Computed values

Crystal  Space group  Method  Remark  Magnetic moment [μB per atom]
NbSiAs  #129  DFT (PBE)  -  0.0
KCaP  #129  hybrid DFT (HSE06)  -  0.0
Ca2Zr3O8  C2/m  DFT (r2SCAN)  -  0.0
KLiMn₂O₅  #1  r2SCAN+U  the magnetic order is undecided  0.7
TiPdSb  F-43m  DFT (PBE)  -  0.3
Ca₂CuO₃  #71  HSE06+D3  -  0.0
Zr3InC  Pm-3m  DFT (r2SCAN)  -  0.0
Ta₂Co₂NiSi  #40  DFT (r2SCAN)  -  0.1
TiTaP  P-62m  DFT (r2SCAN)  -  0.2
CoPSe  Fdd2  DFT (PBEsol)  -  0.0
FrCaI3  Pnma  r2SCAN+rVV10  -  0.0
Li₈MgGe  #83  DFT (PBE)  -  0.0
Al₂GeO₅  #15  DFT (r2SCAN)  -  0.0
MnOF  #122  r2SCAN+U  -  1.3
BaLaFe₂O₆  #148  DFT (r2SCAN)  -  0.4
YScH4  P4/mmm  DFT (PBE)  -  0.0